Computed values

Compound, Symmetry, Case, Theory, Electron affinity [eV]
NaLiCO3, P1, "(001) surface, ending in Li over Li and O, from the bulk band edges", r2SCAN, 0.05
iridarsenite (IrAs2), P21/c, "(001) surface, ending in As over As and Ir, from the bulk band edges", r2SCAN, 4.37
BiNiO(AsO4), P-1, "(001) face, outermost layer half a plane of BiO, subsurface half a plane of BiO and O, from the bulk band edges", r2SCAN+U, 2.06
cubic cesium germanium bromide(310), Pm-3m, "outermost layer half a plane of CsGeBr, subsurface 2 Br, from the bulk band edges", HSE06, 3.34
Bi13O20(110), I23, "outermost layer half a plane of Bi, subsurface 3 O, from the bulk band edges", HSE06, 3.83
BaTeO4, P21/c, "(10-2) surface, ending in BaO over O, from the bulk band edges", HSE06, 2.22
NiIrF6(0001), P-31c, "outermost layer Ni, subsurface 3 F, from the bulk band edges", r2SCAN, 7.58
FeNbO4 (iron(III) niobate), C2/m, "(001) face, outermost layer O, subsurface O and FeO, from the bulk band edges", r2SCAN+U, 4.30